DFT results

Task: estimate the SevenNet-0 (machine-learned potential) result for rhombohedral ordered Na0.5Li0.5Ta0.5Nb0.5O3 [R3].
Answer: stiffness matrix element C44 42.18 GPa, frequency of the highest optical mode at Γ in the computed cell 886.8 1/cm, ΔH_mix relative to Li2TaNbO6 (R3) and Na2TaNbO6 (R3) 14.35 meV per atom, Poisson's ratio (Hill) 0.281, isotropic aggregate VP 5.401 km s⁻¹ and aggregate shear-wave velocity VS 2.983 km s⁻¹

Task: estimate the MACE-MPA-0 (machine-learned potential) result for trigonal MgZn5O6 (magnesium zinc oxide) [P31m].
Answer: stiffness matrix element C44 36.16 GPa, Poisson's ratio (Hill) 0.358, isotropic aggregate VP 6.052 km s⁻¹, aggregate shear-wave velocity VS 2.848 km s⁻¹ and Debye temperature derived from elastic moduli 412.7 K

Task: estimate the MACE-MPA-0 (machine-learned potential) result for trigonal intermetallic TaNb2Ru9 [P-3m1].
Answer: stiffness matrix element C44 93.54 GPa

Q: What does PBE give for CuAlHf2O6 [R3]?
A: The stiffness matrix element C44 is 56.58 GPa, the frequency of the highest optical mode at Γ in the computed cell is 683.2 1/cm, the Poisson's ratio (Hill) is 0.335, the isotropic aggregate VP is 5.622 km s⁻¹, the aggregate shear-wave velocity VS is 2.804 km s⁻¹ and the Debye temperature derived from elastic moduli is 417.5 K.